hybrid DFT (HSE06) gives a (11-20)-oriented surface of InCdSbSe [R3m] (9.0 Å film) a mean distance to the closest neighbouring atom of 2.675 Å, a slab thickness d between the centres of the outermost atoms of 7.738 Å and a shortest interatomic distance of 2.598 Å.
DFT-PBEsol gives a (101) film of Mn2WTa3 (about 12 Å thick ({310} on the underlying cubic axes), with Co for the outermost Mn) a mean distance to the closest neighbouring atom of 2.583 Å, a vertical height h between the lowest and highest atoms of 10.47 Å and a substituent–host nearest-neighbor distance in the film of 2.464 Å.
DFT-PBEsol predicts that a (010)-oriented surface of CoFe4 [Fmmm] (7.9 Å film) has a mean distance to the closest neighbouring atom of 2.391 Å, a slab thickness d between the centres of the outermost atoms of 5.984 Å and a shortest interatomic distance of 2.337 Å.
DFT (r2SCAN) gives a (010)-oriented surface of Sc4BBrCl4 [C2/m] (7.1 Å film) a mean distance to the closest neighbouring atom of 2.397 Å, a slab thickness d between the centres of the outermost atoms of 6.000 Å and a shortest interatomic distance of 2.205 Å.
DFT (r2SCAN) gives the (001) surface of TaGe [P213] (7.6 Å film) a mean distance to the closest neighbouring atom of 2.635 Å, a slab thickness d between the centres of the outermost atoms of 6.334 Å and a shortest interatomic distance of 2.593 Å.
DFT-PBEsol predicts that a (100) film of Ba2Ag (about 12 Å thick, with Cd for the outermost Ag) has a mean distance to the closest neighbouring atom of 3.415 Å, a vertical height h between the lowest and highest atoms of 10.15 Å and a substituent–host nearest-neighbor distance in the film of 3.514 Å.
DFT (r2SCAN) predicts that a (10-10)-oriented surface of RuV3Zr2 [P6_3/mmc] (9.0 Å film) has a mean distance to the closest neighbouring atom of 2.636 Å, a slab thickness d between the centres of the outermost atoms of 7.463 Å and a shortest interatomic distance of 2.450 Å.
DFT (r2SCAN) gives a (010)-oriented surface of Cu5Sc6Mg [Cmmm] (6.9 Å film) a mean distance to the closest neighbouring atom of 2.739 Å, a slab thickness d between the centres of the outermost atoms of 4.782 Å and a shortest interatomic distance of 2.644 Å.